DFT results

1. F_O in a-InGaZnO4, at an O site originally bonded to Zn at 1.96 Å, In at 2.03 Å, In at 2.08 Å, Fermi level at the conduction band minimum, against ½F2 and ½O2: DD-PBE0 (remark: a learned potential made the glass; not checked against measurements; one site in one model; the ion has left its site, so it's more like an interstitial near a neutral vacancy; includes a lasting rearrangement of the glass) charged-state formation energy (q = -1) -1.07 eV
2. CCOH adsorbed on Rh(211): RPBE//rev-vdW-DF2 (remark: the same calculation in rev-vdW-DF2 missed its lab check) E_f [CH4(g)/H2O(g)/H2(g) reference] 3.03 eV
3. SiBr/Mo(110) adsorption system: rev-vdW-DF2 (remark: this method missed its lab check) E_f [SiH4(g)/HBr(g)/H2(g) reference] -2.50 eV
4. CH3N/Ru(10-11) adsorption system: r2SCAN+rVV10//rev-vdW-DF2 (remark: the same calculation in rev-vdW-DF2 missed its lab check) E_f [CH4(g)/NH3(g)/H2(g) reference] -0.24 eV
5. a-In-Ga-Zn-O (In:Ga:Zn = 2:1:2) containing an Cl_i defect, at a site where it rests at charge -1 as a chloride ion, with Cl bonded to Zn at 2.26 Å, Ga at 2.37 Å, Fermi level at the conduction band minimum, against ½Cl2: HISS (remark: a learned potential made the glass; not checked against measurements; one site in one model; includes a lasting rearrangement of the glass) charged-state formation energy (q = -1) -0.95 eV
6. CH3C(CH2)2NH2 adsorbed on the Mo/N-terminated (001) surface of β-Mo2N: rev-vdW-DF2 (remark: this method missed its lab check) E_f [CH4(g)/NH3(g)/H2(g) reference] 1.37 eV
7. Al(C2H5) on Al-terminated RuAl(100): r2SCAN+rVV10//rev-vdW-DF2 (remark: the same calculation in rev-vdW-DF2 missed its lab check) ΔEf (vs. Al(s), CH4(g), H2(g)) 2.08 eV
8. Ti(NH2)(HI)I3 adsorbed on the N/Ti termination of TiN(100): optB88-vdW//rev-vdW-DF2 (remark: the same calculation in rev-vdW-DF2 missed its lab check; a pose with a barely broken bond is lower; some starts fell apart, so it may be short-lived) formation energy referenced to solid Ti and gas-phase HI, NH3 and H2 -7.40 eV
9. SiHCH3 on Si-terminated CoSi2(111): RPBE//rev-vdW-DF2 (remark: the same calculation in rev-vdW-DF2 missed its lab check) E_f [CH4(g)/SiH4(g)/H2(g) reference] -0.11 eV
10. Ir(c-CCHCHCHCH)(C2H4)2 adsorbate on the (111) facet of Ir: r2SCAN+rVV10//rev-vdW-DF2 (remark: the same calculation in rev-vdW-DF2 missed its lab check) ΔEf (vs. Ir(s), CH4(g), H2(g)) 8.16 eV
11. C2 adsorbed on the Al/Sc termination of Al3Sc(111): optB88-vdW//rev-vdW-DF2 (remark: the same calculation in rev-vdW-DF2 missed its lab check; the surface itself rearranges) formation energy referenced to gas-phase CH4 and H2 3.03 eV
12. CH2CHCHC adsorbed on Ru/Si-terminated CsCl-type RuSi(110): optB88-vdW//rev-vdW-DF2 (remark: the same calculation in rev-vdW-DF2 missed its lab check) formation energy referenced to gas-phase CH4 and H2 4.37 eV
13. SiF2CH3 adsorbed on Si-terminated t-MoSi2(112): RPBE//rev-vdW-DF2 (remark: the same calculation in rev-vdW-DF2 missed its lab check) formation energy (gas-phase reference states: CH4, SiH4, HF, H2) -2.46 eV
14. single oxygen vacancy near the interface between (100)-oriented orthorhombic Hf0.5Zr0.5O2 and the amorphous SiO2 beneath it, 0.7 Å into the amorphous SiO2 from interface 2, at a site bonded to 1 Hf + 1 Si, Fermi level at the VBM of orthorhombic Hf0.5Zr0.5O2, against O2 molecules: r2SCAN (remark: one site in one model; includes a wider rearrangement of the stack; not checked against measurements) ΔHf (q = 0) 4.51 eV
15. SiN(C(CH3)(NCH(CH3)2))(CH(CH3)2) adsorbed on Co(0001): rev-vdW-DF2 (remark: this method missed its lab check) formation energy (gas-phase reference states: CH4, NH3, SiH4, H2) 4.67 eV
16. F on O's site in amorphous In-Ga-Zn oxide (In:Ga:Zn = 3:1:2), at an O site originally bonded to Zn at 1.96 Å, Zn at 2.05 Å, In at 2.11 Å, In at 2.31 Å, Fermi level at the conduction band minimum, against ½F2 and ½O2: HISS (remark: a learned potential made the glass; not checked against measurements; one site in one model) charged-state formation energy (q = +1) -1.07 eV, charged-state formation energy (q = -1) 0.31 eV
17. Cl on O's site in amorphous In-Ga-Zn oxide (In:Ga:Zn = 1:4:1), at an O site originally bonded to Ga at 1.90 Å, Ga at 1.90 Å, Ga at 1.92 Å, Fermi level at the conduction band minimum, against ½Cl2 and ½O2: HISS (remark: a learned potential made the glass; not checked against measurements; one site in one model; may include the glass's own relaxation; includes a lasting rearrangement of the glass) charged-state formation energy (q = +1) 3.20 eV, charged-state formation energy (q = -1) 3.28 eV
18. peroxy linkage formed by self-trapped holes (charge state +2) in an amorphous oxide of In and Zn in the atomic ratio 2:1, on atoms within a few Å of an O site at the top of the valence band, originally bonded to Zn at 1.88 Å, Zn at 1.90 Å, In at 2.05 Å, Fermi level at the conduction band minimum, against the perfect film: DD-PBE0 (remark: a learned potential made the glass; not checked against measurements, and a related check on crystals missed; one site in one model) charged-state formation energy (q = +2) 2.66 eV
19. substitutional fluorine impurity (F_O) in amorphous In-Ga-Zn-O of composition In:Ga:Zn = 1:3:2, at an O site originally bonded to Ga at 1.86 Å, Ga at 1.87 Å, Ga at 2.19 Å, In at 2.30 Å, Fermi level at the conduction band minimum, against ½F2 and ½O2: DD-PBE0 (remark: a learned potential made the glass; not checked against measurements; one site in one model) charged-state formation energy (q = +1) 0.23 eV
20. Cu(CH3C(O)CHC(CH2)O) adsorbed on Cu(111): rev-vdW-DF2 (remark: this method missed its lab check) formation energy referenced to solid Cu and gas-phase CH4, H2O and H2 6.06 eV
21. Ir(CH3C(O)CHC(CH2)O)(acac)2 adsorbed on Si-terminated IrSi(011) (axes b < a < c), acac: acetylacetonate: rev-vdW-DF2 (remark: this method missed its lab check) formation energy referenced to solid Ir and gas-phase CH4, H2O and H2 14.29 eV
22. a-In-Ga-Zn-O (In:Ga:Zn = 4:2:3) containing an O_i defect, at a site where it rests at charge 0 as a peroxide ion, with O bonded to Ga at 1.96 Å, In at 2.19 Å, and O bonded to In at 2.09 Å, Zn at 2.19 Å, In at 2.64 Å, Fermi level at the conduction band minimum, against ½O2: HISS (remark: a learned potential made the glass; not checked against measurements, and a related check on crystals missed; one site in one model) charged-state formation energy (q = 0) 1.16 eV
23. Ni(CH2CHCH2)Cp adsorbed on Al/Ni-terminated NiAl(110) precovered with 2.1 CH2CHCH2 per nm², 0.94 nm² cell: r2SCAN+rVV10//rev-vdW-DF2 (remark: the same calculation in rev-vdW-DF2 missed its lab check on clean surfaces) formation energy (against Ni(CH2CHCH2)Cp(g)) -0.78 eV, ΔΔE_ads vs. clean surface (positive = weaker binding) -0.11 eV
24. Cp adsorbed on Si-terminated NiSi2(111): rev-vdW-DF2 (remark: this method missed its lab check) formation energy referenced to gas-phase CH4 and H2 5.19 eV
25. CH2N/W(110) adsorption system: rev-vdW-DF2 (remark: this method missed its lab check) E_f [CH4(g)/NH3(g)/H2(g) reference] -0.29 eV
26. F on O's site in amorphous In-Ga-Zn oxide (In:Ga:Zn = 10:1:1), at an O site originally bonded to In at 2.11 Å, In at 2.18 Å, In at 2.20 Å, In at 2.44 Å, Fermi level at the conduction band minimum, against ½F2 and ½O2: HSE06 (remark: a learned potential made the glass; not checked against measurements; one site in one model) charged-state formation energy (q = +1) -1.70 eV
27. substitutional nitrogen impurity (N_O) in amorphous In-Ga-Zn-O of composition In:Ga:Zn = 1:1:2, at an O site originally bonded to Ga at 1.92 Å, Zn at 1.94 Å, Zn at 2.03 Å, In at 2.20 Å, Fermi level at the conduction band minimum, against ½N2 and ½O2: r2SCAN (remark: a learned potential made the glass; not checked against measurements, and a related check on crystals missed; one site in one model) charged-state formation energy (q = +1) 5.65 eV, charged-state formation energy (q = -1) 4.11 eV
28. Ni(Me-amd) adsorbed on Ni(111), Me-amd: N,N'-dimethylacetamidinate: rev-vdW-DF2 (remark: this method missed its lab check) formation energy referenced to solid Ni and gas-phase CH4, NH3 and H2 4.16 eV
29. AlH(CH3CH(CH3)O) adsorbed on Al-terminated γ-TiAl(110): rev-vdW-DF2 (remark: this method missed its lab check) formation energy referenced to solid Al and gas-phase CH4, H2O and H2 -0.06 eV
30. SiF3 adsorbed on Si-terminated PtSi(011) (axes b < a < c): r2SCAN+rVV10//rev-vdW-DF2 (remark: the same calculation in rev-vdW-DF2 missed its lab check) E_f [HF(g)/SiH4(g)/H2(g) reference] -5.07 eV